[rVV10] Zr2VTe6 (C2/m): lowest zone-center optical phonon frequency (negative if imaginary) = 46.89 cm-1
[PBEsol] Al6Au3Co (#156): lowest zone-center optical phonon frequency (negative if imaginary) = 51.51 cm-1
[PET-MAD-S 1.6+D3(BJ) (machine-learned potential)] Al3As3InSb (#8): lowest zone-center optical phonon frequency (negative if imaginary) = 46.36 cm-1
[PBEsol] Al2NY6 (#225): lowest zone-center optical phonon frequency (negative if imaginary) = 51.43 cm-1
[EAM (force field)] AgPt8 (#139): lowest zone-center optical phonon frequency (negative if imaginary) = -32.65 cm-1
[MEAM (force field)] Co3FeNi8 (#162): lowest zone-center optical phonon frequency (negative if imaginary) = 108.3 cm-1
[PET-OMAD-S (machine-learned potential)] Ir3Mg2Zr (#65): lowest zone-center optical phonon frequency (negative if imaginary) = 79.12 cm-1
[PBEsol] BeS5Zn4 (#160): lowest zone-center optical phonon frequency (negative if imaginary) = 51.37 cm-1
[PET-OMAD-S (machine-learned potential)] Bi6LaY5 (#12): lowest zone-center optical phonon frequency (negative if imaginary) = 36.60 cm-1
[PBEsol] HfMn3Ta2 (#123): lowest zone-center optical phonon frequency (negative if imaginary) = 74.51 cm-1
[PBEsol] In2Pd2RhSnY3 (#38): lowest zone-center optical phonon frequency (negative if imaginary) = 81.60 cm-1
[EAM (force field)] Co7Fe (#187): lowest zone-center optical phonon frequency (negative if imaginary) = 50.31 cm-1